First-principles data

At the r2SCAN level, MgO9Sr3Ta2 in P-3m1 shows a ρ of 6.84 g/cm^3 and an atomisation energy per atom of 6.55 eV/atom.
According to r2SCAN, Be15Co8Hf6 in Fm-3m has a ρ of 8.56 g/cm^3, a formation energy with respect to competing phases of 45 meV per atom, an atomisation energy per atom of 4.86 eV/atom and a Fermi-level density of states of 0.51 per eV per atom.
According to r2SCAN, BaLu2S4 in Pnma has a ρ of 5.93 g/cm^3, a formation energy with respect to competing phases of -76 meV per atom and an atomisation energy per atom of 5.65 eV/atom. Experiment gives it a density of 5.99 g/cm³ (CaFe2O4 type, X-ray density).
According to r²SCAN+rVV10, Bi3AsTe3 in P21/m has a ρ of 7.70 g/cm^3, a formation energy with respect to competing phases of 73 meV per atom and an atomisation energy per atom of 2.73 eV/atom.
According to r2SCAN, Sr2PtH6 in I4/mmm has a ρ of 5.03 g/cm^3, a formation energy with respect to competing phases of 133 meV per atom and an atomisation energy per atom of 3.13 eV/atom.
At the r2SCAN level, CoY3 in Pnma (spin polarization neglected) shows a ρ of 5.20 g/cm^3, an atomisation energy per atom of 4.30 eV/atom and a Fermi-level density of states of 1.068 per eV per atom.
At the PBEsol level, ThSi in Pnma shows a ρ of 9.18 g/cm^3, a formation energy with respect to competing phases of -20 meV per atom and a Fermi-level density of states of 0.70 per eV per atom. Measurements on ThSi (Pnma) find a density of 9.03 g/cm³.
According to r2SCAN, Hf5TiC6 in C2/m has a ρ of 11.55 g/cm^3, a formation energy with respect to competing phases of 29 meV per atom, an atomisation energy per atom of 7.89 eV/atom and a Fermi-level density of states of 0.12 per eV per atom.
At the r2SCAN level, Ca2ScTaO6 in P21/c shows a ρ of 5.48 g/cm^3, a formation energy with respect to competing phases of -31 meV per atom and an atomisation energy per atom of 6.82 eV/atom.
According to r²SCAN+rVV10, BeCd3S4 in I-42m has a ρ of 4.52 g/cm^3, a formation energy with respect to competing phases of 27 meV per atom and an atomisation energy per atom of 3.39 eV/atom.
According to r2SCAN, B2GaTa5 in I4/mcm has a ρ of 14.50 g/cm^3, a formation energy with respect to competing phases of 19 meV per atom, an atomisation energy per atom of 7.45 eV/atom and a Fermi-level density of states of 0.41 per eV per atom.
At the r2SCAN level, ordered Hf0.8Ti0.2N in R-3m shows a ρ of 12.33 g/cm^3, a formation energy with respect to competing phases of 44 meV per atom, an atomisation energy per atom of 7.29 eV/atom and a Fermi-level density of states of 0.33 per eV per atom.
At the r2SCAN level, K3Mg2H7 in I4/mmm shows a ρ of 1.67 g/cm^3, a formation energy with respect to competing phases of 0 meV per atom and an atomisation energy per atom of 2.22 eV/atom.
At the r2SCAN level, AsClCo2O4 in P2_1/m shows a ρ of 4.37 g/cm^3, a formation energy with respect to competing phases of 17 meV per atom and an atomisation energy per atom of 4.35 eV/atom.
At the r²SCAN+rVV10 level, galena (PbS) in Fm-3m shows a ρ of 7.58 g/cm^3 and an atomisation energy per atom of 3.76 eV/atom. In experiments on it, the density is 7.6 g/cm³ (rock salt, 300 K) and the cohesive energy is 574.2 kJ/mol (298.15 K, atomisation enthalpy at 298 K).
According to r²SCAN+rVV10, AlF6LiMn in P-31c has a ρ of 3.60 g/cm^3, a formation energy with respect to competing phases of -18 meV per atom and an atomisation energy per atom of 5.01 eV/atom. In the lab, AlF6LiMn (trigonal) shows a density of 3.45 g/cm³ (X-ray density).